r²SCAN+D4 run on BiSb7Te12 (space group C2/m) finished: E_f(V_Te) at the surface = 1.52 eV
r²SCAN+rVV10 run on NbK3Se4 (space group Pnma, #62) finished: net magnetization = 0.0 Bohr magnetons per atom
r²SCAN run on CaPdIn5 (space group P4/mmm) finished: mean atomic volume = 24 Å³ per atom
HSE06 (on a learned potential's structures, which DFT didn't relax again where its forces were small, with any size correction from that potential's own relaxations, and in HSE06's lattice) run on MnAs2O6 (space group P-31m, #162) finished: copper interstitial migration energy along the most favorable pathway (HSE06) = 0.087 eV
r²SCAN run on hafnium indium carbide MAX phase (space group P63/mmc, #194), no spin finished: mean atomic volume = 18 Å³ per atom
r²SCAN+rVV10 run on 3R-tantalum disulfide finished: formation energy per atom = -1.2 eV/atom [measured: TaS2 (phase not stated): formation enthalpy = -84.6 kcal/mol (298 K)]
r²SCAN+rVV10 run on Ca3Ag3Zn8 (space group Immm), (031) surface finished: surface formation energy = 1.1 J m⁻²
r²SCAN run on Cr3Si-type HgZr3(221) finished: surface formation energy = 1.9 J m⁻²